DFT results

According to r2SCAN+rVV10, Cs2S4O13 [C2/c] has an energy of formation of -1.59 eV/atom.
At the DFT (r2SCAN) level, the Ta-Nb-W-Re compound Ta2NbW4Re2 [I4/mmm] shows a calculated band gap of 0.00 eV.